Simulation summary

- ZrTiZn4 [F-43m], neutral Ti-on-Zr antisite, 24-atom cell: PBEsol+DMFT largest long-lived d-shell local moment in the paramagnetic state 1.026 Bohr magnetons, maximum instantaneous local moment of a d shell 1.939 Bohr magnetons
- Ni₄CoFe₂ [R3m, #160]: PBEsol+DMFT largest long-lived d-shell local moment in the paramagnetic state 1.820 Bohr magnetons, maximum instantaneous local moment of a d shell 2.381 Bohr magnetons
- NiRb₂Br₄Cl₂(101) surface [I4/mmm, #139], 17.3 Å thick: PBEsol+DMFT largest long-lived d-shell local moment in the paramagnetic state 0.050 Bohr magnetons, maximum instantaneous local moment of a d shell 1.135 Bohr magnetons
- Co2Ni [I41/amd], (001) surface, 5.2 Å film: PBEsol+DMFT largest long-lived d-shell local moment in the paramagnetic state 1.593 Bohr magnetons, maximum instantaneous local moment of a d shell 1.859 Bohr magnetons
- molybdenum sesquioxide, (101̄1)-cut slab, roughly 10 angstroms thick: PBEsol+DMFT largest long-lived d-shell local moment in the paramagnetic state 0.480 Bohr magnetons, maximum instantaneous local moment of a d shell 1.712 Bohr magnetons, ratio of the quasiparticle effective mass to the band mass 1.467
- Ti₅WC₄Si₂ [P3m1, #156]: PBEsol+DMFT largest long-lived d-shell local moment in the paramagnetic state 0.071 Bohr magnetons, maximum instantaneous local moment of a d shell 1.550 Bohr magnetons
- KLiRhF6 [P312], (11-20) surface, 10.5 Å film: PBEsol+DMFT largest long-lived d-shell local moment in the paramagnetic state 0.896 Bohr magnetons, maximum instantaneous local moment of a d shell 1.343 Bohr magnetons
- IrNiKCl₆ [P312, #149], neutral Cl interstitial, cell size N_atoms = 27: PBEsol+DMFT largest long-lived d-shell local moment in the paramagnetic state 1.878 Bohr magnetons, maximum instantaneous local moment of a d shell 1.912 Bohr magnetons
- ZnRuMnV [F4̄3m, #216], Ni dopant on a Ru site, substituted fraction x = 1/8: PBEsol+DMFT largest long-lived d-shell local moment in the paramagnetic state 2.078 Bohr magnetons, maximum instantaneous local moment of a d shell 2.742 Bohr magnetons
- NiCu₃Ca₂As₄ [P4̄m2, #115]: PBEsol+DMFT largest long-lived d-shell local moment in the paramagnetic state 0.150 Bohr magnetons, maximum instantaneous local moment of a d shell 0.975 Bohr magnetons, ratio of the quasiparticle effective mass to the band mass 1.226
- Mn₂TiS₆ [P3̄m1, #164]: PBEsol+DMFT largest long-lived d-shell local moment in the paramagnetic state 3.161 Bohr magnetons, maximum instantaneous local moment of a d shell 3.395 Bohr magnetons
- D03 GaFe₃, Mg dopant on a Fe site (next to 8 Fe), substituted fraction x = 1/24: PBEsol+DMFT largest long-lived d-shell local moment in the paramagnetic state 2.388 Bohr magnetons, maximum instantaneous local moment of a d shell 2.652 Bohr magnetons